Computed values

compound & space group & system & method & remark & result \\
\hline
amorphous In-Ga-Zn oxide (In:Ga:Zn = 4:2:3) & - & O atom (bonded to 3 In; 3.22 Å from the defect) at interstitial H (charge -1; as H on metal; nearest metals In at 1.9 Å, In at 1.9 Å, Zn at 3.5 Å, Zn at 3.5 Å and In at 3.6 Å) & r²SCAN & such values missed their lab check; a learned potential made the glass; usually not the lowest form at this charge; includes a lasting rearrangement of the glass & quadrupole coupling C_Q of ¹⁷O 5.34 MHz; field-gradient asymmetry η 0.27 \\
Cl2 over fluorinated m-HfO2(001) (7.6 F_br per nm²) & - & non-dissociative adsorption, θ = 0.95 nm⁻² & rev-vdW-DF2//r2SCAN+rVV10 & not checked against measurements; one of several forms of this termination; the surface is metastable, as it has a lower form & adsorption energy (negative if bound) -0.53 eV \\
gas-phase electron-impact dissociative ionization HfCl4(OH2) + e⁻ → Cl⁺ + HfCl3(OH2) + 2e⁻ & - & - & r2SCAN-D4//ωB97X-D3(BJ) & not checked against measurements & thermochemical threshold energy at 0 K 18.18 eV \\
beta-Ga2O3 & C2/m & C on O's site, on the O site with 3 Ga neighbours at a mean 1.91 Å, net spin 0 μB at charge +4 and 1 μB at charge +3, in a metastable form at charge +4 & r²SCAN & it has rearranged away from the named sites; one charge is never the lowest (negative U); an unsure charge correction; from an extrapolated curve; such barriers missed their lab check, and real ones can be far lower & classical capture barrier from the configuration-coordinate curves (electron capture at charge +4) 0.02 eV; Marcus capture barrier (electron capture at charge +4) 0.02 eV \\
thermal ALD of PtSi on Si-terminated PtSi(011) (axes b < a < c) from Pt(CH3)2(CO)2, then SiH3CH3 & - & doses: 10 Pa for 2 s then 100 Pa for 10 s, with 5 s purges & a mean-field microkinetic model on optB88-vdW//rev-vdW-DF2 (worse than guessing on published processes) & this model missed its lab check; growth from the precursor alone may be false; the model has no sink for the precursor's carbon, so any that stays limits growth; saturation is unsure, as dense layers rebuild the surface; unlimited, CVD-like growth from an endless supply of gas, with solid C favoured & net Pt growth per cycle (300 °C) 1.1 atoms/nm²; net Si growth per cycle (300 °C) 1.1 atoms/nm²; net Pt growth per cycle (400 °C) 9.4 atoms/nm²; net Si growth per cycle (400 °C) 9.4 atoms/nm² \\
gas-phase dissociation SnH2(NCMe) → SnH(NCMe) + H & - & NCMe: acetonitrile & PBE0-D3(BJ)//ωB97X-D3(BJ) & not checked against measurements & bond dissociation energy at 0 K 2.58 eV \\
α-quartz germanium oxide & No. 152 & fluorine-for-oxygen substitution, charge -1, atom: O with 2 Ge at 1.73 to 1.86 Å, 2.7 Å from the defect & PBEsol ΔSCF on r2SCAN geometries & such values missed their lab check & core-level O 1s binding-energy shift (relative to the perfect crystal) -1.56 eV \\
PCl3 on the Si(100)-(2×1):Cl surface, one Cl on every dimer atom & - & non-dissociative adsorption, θ = 0.85 nm⁻² & HSE06-D3//r2SCAN+rVV10 & not checked against measurements & adsorption energy (negative if bound) -0.37 eV \\
a-Si3N4 surface bearing 4.3 NH2 groups and 4.3 NH groups per nm² & - & reaction N-H* + Ti(NMe2)4 → N-Ti(NMe2)3* + HNMe2 (Ti(NMe2)4 = tetrakis(dimethylamido)titanium) at a full inhibitor layer of acetic acid (bound by AcOH + NH2* → C2H3O2* + NH3; 4.3 per nm²), lateral cell area: 1.16 nm² & ωB97M-V//r2SCAN+rVV10 & not checked against measurements; its edge-sharing tetrahedra may be unusually reactive; one patch of a glass that a learned potential made; the slab has a lower form & transition-state energy (relative to the separated reactants) 0.66 eV; activation barrier (from the adsorbed state) 1.65 eV; shift of the transition-state energy by the inhibitor (inhibited less uninhibited surface, each at its best site) 1.00 eV; reaction energy (from the separated reactants to the adsorbed products) 0.24 eV; reaction energy (from the separated reactants to the separated products) 0.19 eV \\
clean Rh(111) surface & - & surface Rh atom (bonded to 9 Rh, and to O of the adsorbate; 0.1 Å above the adsorbate-free surface's top heavy atom; one of 3 alike) beside reacted N2O (split into N2 (on Rh) and O (on Rh)), surface coverage 1.01 nm⁻² & r2SCAN on r2SCAN+rVV10 geometries & other products may be lower & Bader charge of Rh (ground state) 0.20 e; Bader charge of Rh (with the core hole, counting its charge) 0.06 e; range of the initial-state Rh 3d5/2 shifts over the like atoms (highest less lowest) 0.06 eV \\
interstitial O in amorphous Ga-Zn oxide (Ga:Zn = 5:1) & - & at a site where it rests at charge 0 as a peroxide ion, with O bonded to Ga at 1.94 Å, Ga at 2.03 Å, and O bonded to Ga at 1.91 Å, Ga at 2.08 Å & DD-PBE0 & a learned potential made the glass; not checked against measurements, and a related check on crystals missed; a single hole may be bound too weakly; one site in one model; a lower form of another sort isn't counted & effective correlation energy U -1.02 eV \\
the gas-phase dissociative ionization e⁻ + Re(O)Me → ReO⁺ + CH3 + 2 e⁻ & - & - & ωB97M-V//ωB97X-D3(BJ) & not checked against measurements; a ground state's spin is unsure & thermochemical threshold energy at 0 K 11.93 eV \\
Cl on O's site in amorphous Ga-Zn oxide (Ga:Zn = 1:1) & - & at an O site originally bonded to Ga at 1.92 Å, Ga at 1.96 Å, Zn at 2.00 Å, Zn at 2.21 Å & HSE06 (relaxed in HSE06) & a learned potential made the glass; not checked against measurements; one site in one model; the ion has left its site, so it's more like an interstitial near a neutral vacancy; includes a lasting rearrangement of the glass & transition level below conduction band (+1/-1) -0.19 eV \\
the gas-phase dissociative electron attachment e⁻ + Ta(SH) → Ta⁻ + SH & - & - & r2SCAN-D4//ωB97X-D3(BJ) & not checked against measurements; a ground state's spin is unsure; an atom's spin-orbit lowering may be too small & thermochemical threshold energy at 0 K 3.39 eV \\
LiNbO3 & R3c & LiNbO3-type structure, in shear on (0001) along [-1100], other stresses relaxed & GGA-PBEsol & - & true shear stress (at 1.4% shear strain) 0.83 GPa; true shear stress (at 3.5% shear strain) 2.19 GPa; true shear stress (at 7% shear strain) 4.75 GPa; true shear stress (at 10.5% shear strain) 7.20 GPa; true shear stress (at 14% shear strain) 9.22 GPa; true shear stress (at 17.5% shear strain) 10.3 GPa \\
non-crystalline silicon oxycarbide containing 9 atom % C but no H (simulation cell Si42C10O64) & - & reaction Si-O + HF → Si-F + H-O of one molecule with one Si-O bond, attack at the Si of one SiO4 unit, 1.61 Å bond taken as typical, leaving O shared by 2 Si with a bridging angle of 122° & transition-state theory on r2SCAN+rVV10 & not checked against measurements; the glass is a bond-switching model; the attacked bond doesn't fully break; no tunnelling or back reaction & log10 of the prefactor in s⁻¹ (including the zero-point term, 900 °C) 12.2 \\
monoclinic (P21/c) Hf0.5Zr0.5O2 with Y on 6.25% of the cation sites, Sc on 6.25% of the cation sites and compensating vacancies on 3.12% of the O sites & - & stress-free, one quasi-random Hf14Zr14Y2Sc2O62 cell & DFT-LDA & not checked against measurements & shortest edge of the pseudocubic cell 5.116 Å; middle edge of the pseudocubic cell 5.146 Å; longest edge of the pseudocubic cell 5.264 Å \\
gaseous GeMe2(NH2)2 & - & name: diaminodimethylgermane & ωB97X-D3(BJ) & - & Hirshfeld charge on the Ge atom 0.47 e; Hirshfeld charge on each methyl ligand -0.07 e; Hirshfeld charge on each amido ligand -0.16 e \\
gas-phase dissociative electron attachment e⁻ + Sb(vinyl)Cl2 → Sb(vinyl)Cl⁻ + Cl & - & - & PBE0-D3(BJ)//ωB97X-D3(BJ) & not checked against measurements & thermochemical threshold energy at 0 K 1.77 eV \\
one Sr atom on freestanding single-layer h-BN with an isolated N monovacancy & - & - & HSE06+rVV10 on r2SCAN+rVV10 geometries & not checked against measurements & barrier to pass through the sheet from where it lands (from above) 6.28 eV; barrier to pass through the sheet from where it lands (from below) 6.28 eV \\
gaseous In(O)H & - & name: hydridooxoindium & ωB97M-V//ωB97X-D3(BJ) & not checked against measurements & vertical ionization energy 9.12 eV; adiabatic ionization energy 8.88 eV; adiabatic electron affinity 0.95 eV \\
Sc_Ga + O_N complex at the (21-30)-plane 180° domain wall in wurtzite GaN & - & kinked IDB*, kink spacing 2½ cells, migrating by kink motion, charge state +1, defect at fractional coordinates (0.333, 0.667, 0) and (-0.333, 0.333, 0) of the nonpolar parent cell, one defect per 87 Å² of wall & PBEsol on r2SCAN+rVV10 geometries & not checked against measurements; uncorrected for its images' field, which can attract the wall & binding energy to the wall (positive if they attract) 0.278 eV; size of its energy difference between the two domains 0.000 eV \\
IrCl(CO)3* + AlH2* -> Ir(CO)3* + AlH2Cl* on Al/Ir-terminated IrAl (110) & - & - & rev-vdW-DF2 & this method puts whole depositions too far uphill; a bond is so stretched that an adsorbate may be little more than its pieces & reaction energy (each species adsorbed separately) -1.41 eV \\
substitutional Si atom in the top layer of Pd(111) & - & - & rev-vdW-DF2 & this method missed its lab check on pure metals & substitution energy (Si taken from solid Si, Pd returned to solid Pd) -2.16 eV; segregation energy (from the like site 4.5 Å deep, negative if this site is favored) -0.22 eV \\